Q: What does WC give for ordered Mg0.75Zn0.25S [P-43m, no. 215]?
A: The optical transition energy (median) is 6.508 eV.

Task: estimate the r2SCAN meta-GGA result for chalcopyrite CuAlS2 [I-42d].
Answer: optical transition energy (median) 6.855 eV

Q: What does HSE12s give for CsScCdS3 [Cmcm, no. 63]?
A: The optical transition energy (median) is 6.860 eV.

Task: estimate the HSE06+BSE result for K6OS2 [P-3m1, no. 164].
Answer: optical transition energy (median) 5.385 eV

Q: What does MS2 give for BaPbTi2O6 [P4mm, no. 99] (periodic 1/1 multilayer) (remark: doubtful)?
A: The optical transition energy (median) is 5.775 eV.

Q: What does evGW0@PBEsol give for CuBS2 [I-42d, no. 122]?
A: The optical transition energy (median) is 6.639 eV.

Q: What does HSE06 hybrid DFT give for CeS2 [Fm-3m, no. 225]?
A: The optical transition energy (median) is 3.708 eV.

Q: What does DD-PBE0 give for CsRbC2N2 [Pm] (1 + 1 superlattice)?
A: The optical transition energy (median) is 15.02 eV.

Q: What does r2SCAN meta-GGA give for Cd4S2SeTe [I-4]?
A: The optical transition energy (median) is 5.348 eV.

Task: estimate the r2SCAN meta-GGA result for GeSe2 [P42/nmc].
Answer: optical transition energy (median) 5.029 eV

Q: What does PBEsol+D3 give for ZnSiO3 [R3c, no. 161]?
A: The optical transition energy (median) is 11.37 eV.

Task: estimate the HSE06 hybrid DFT result for AlGaSSe2 [Pmm2, no. 25] (periodic 2/2 multilayer).
Answer: optical transition energy (median) 7.074 eV

Q: What does DFT (PBEsol) give for MgCdC3 [P2/c] (2 + 2 superlattice)?
A: The optical transition energy (median) is 3.421 eV.

Q: What does PBE0 give for KO [Cmce, no. 64]?
A: The optical transition energy (median) is 12.84 eV.

Q: What does HSE06+D3(BJ) give for HfTiZr2S2Se6 [Pm, no. 6] (periodic 1/1 multilayer)?
A: The optical transition energy (median) is 3.557 eV.

Task: estimate the DFT (PBEsol) result for Ag2SiTeSe2 [Cmc21, no. 36].
Answer: optical transition energy (median) 3.578 eV